compound & space group & system & functional & remark & work function [eV] \\
\hline
Y2Ni6B & Fm-3m, #225 & (111)-oriented surface, film thickness 17.8 Å & PBEsol & - & 3.91 \\
Y4PdZn2Al & - & (10-10) film, about 7 Å thick ({211} on the underlying cubic axes), with In for the outermost Al & PBEsol & - & 3.31 \\
Y3PdCu2 & P4/mmm, #123 & (101)-oriented surface, film thickness 9.8 Å & r²SCAN+SOC & - & 3.46 \\
YMnPdSi2 & - & (100) film, about 8 Å thick, with Re for the outermost Mn & LDA & doubtful & 4.39 \\
MgTiIrPt & I-4m2, #119 & (100)-oriented surface, film thickness 8.3 Å & r²SCAN & - & 4.47 \\
Na2Li2IrO4 & C2/m & (001) surface, 12.0 Å film & HSE06 & doubtful: a missing or small moment may come from starting with too little spin, or none & 3.28 \\
MnFe2Co8Ni & Cmm2, #35 & (010)-oriented surface, film thickness 5.2 Å & HSE12 & doubtful & 4.00 \\
Ag2CrO2 & P-3m1, #164 & (10-10)-oriented surface, film thickness 10.1 Å & MS-B86bl & - & 4.36 \\
La2GaTe & Cmcm, #63 & (001)-oriented surface, film thickness 8.7 Å & r²SCAN & - & 2.83 \\
germanium monophosphide & R-3m, #166 & 2D form, 3 ML & rVV10 & - & 5.05 \\
Sr3Ni3Ga4 & R3m, #160 & (11-20)-oriented surface, film thickness 5.1 Å & PBEsol & - & 3.08 \\
Ni4Cu3Zn & I4/mmm, #139 & (100)-oriented surface, film thickness 5.9 Å & PBEsol & - & 5.06 \\
SnZn2Sb2 & I4cm, #108 & (100)-oriented surface, film thickness 4.2 Å & HSE06 & - & 4.37 \\
Ta3TiC4 & R-3m, #166 & (11-20)-oriented surface, film thickness 4.7 Å & r²SCAN+SOC & - & 4.08 \\
SrCaAg2 & P4/mmm, #123 & (110)-oriented surface, film thickness 8.0 Å & r²SCAN+D3(BJ)-ATM & - & 2.72 \\
NaCl-type cerium monoxide & - & (001)-oriented surface, film thickness 7.4 Å & GAM & - & 2.56 \\